Computed values

With LDA, we obtain for CrNi3 [Pmmn] a DOS within ~0.2 eV of EF of 1.139 states/eV per atom and a maximum local spin moment of 0.006 Bohr magnetons.
With r2SCAN+SOC, we obtain for NpCuSbO [P4/nmm] (+5.4% shear strain between [110] and [001]) a DOS within ~0.2 eV of EF of 0.794 states/eV per atom, a maximum local spin moment of 3.302 Bohr magnetons and a maximum absolute local orbital moment of 1.544 Bohr magnetons.
With vdW-DF3-opt1, we obtain for trigonal barium disilicide [P-3m1] ([11-20] axis strained uniaxially by +0.8%) a DOS within ~0.2 eV of EF of 0.328 states/eV per atom and a Fermi velocity averaged over the Fermi surface of 5.617 10⁵ m/s.
With GAM, we obtain for ScZrFeGe2 [C2/m] a DOS within ~0.2 eV of EF of 0.775 states/eV per atom.
With PBEsol, we obtain for W4Cr3 [R-3m] a DOS within ~0.2 eV of EF of 0.642 states/eV per atom, a Hill shear modulus of 133.8 GPa, a Young's modulus (Voigt–Reuss–Hill average) of 348.7 GPa, a c11 of 460.2 GPa, a c12 of 205.3 GPa and a c13 of 215.7 GPa.
With LAK, we obtain for VF3Cl [Pm-3m] (remark: doubtful: the run may have ended in a false, metastable or unconverged electronic or spin state) a DOS within ~0.2 eV of EF of 1.687 states/eV per atom and a spin polarization near the Fermi level of 12.97 %.
As measured, unstrained Mn3B4 (Immm) has an ordered moment of 0.44 μB (powder, for Mn, Mn at 4(g) site, neutron diffraction). With r2SCAN, we obtain for Mn3B4 [Immm] (-2.4% biaxial strain in the (100) plane) a DOS within ~0.2 eV of EF of 0.336 states/eV per atom, a spin polarization near the Fermi level of 0.19 % and a maximum local spin moment of 2.365 Bohr magnetons.
Calculations on CuNi2AuIn2 [Cmmm] ([001] axis strained uniaxially by -1.5%) with PBEsol yield a DOS within ~0.2 eV of EF of 0.581 states/eV per atom, an energy relative to the unstrained structure of 2.068 meV atom⁻¹ and a σ (uniaxial, tension positive) of -2.587 GPa.
Calculations on HfVMoGa4 [I-4m2] with MS0 yield a DOS within ~0.2 eV of EF of 0.495 states/eV per atom.
Calculations on AuCu2GaS4 [I-42m] (+2% biaxial strain in the (001) plane) with r2SCAN yield a DOS within ~0.2 eV of EF of 0.634 states/eV per atom, an energy relative to the unstrained structure of 2.886 meV atom⁻¹ and an average in-plane stress (tensile positive) of 1.308 GPa.
Calculations on PoCl2 [Fm-3m] with LDA yield a DOS within ~0.2 eV of EF of 1.001 states/eV per atom, a Fermi velocity averaged over the Fermi surface of 4.750 10⁵ m/s and an energy difference ΔE with respect to the P4/mmm phase of 141.3 meV atom⁻¹.
Calculations on La2CoAg [P21/m] ([010] axis strained uniaxially by -1.5%) with r2SCAN yield a DOS within ~0.2 eV of EF of 0.713 states/eV per atom.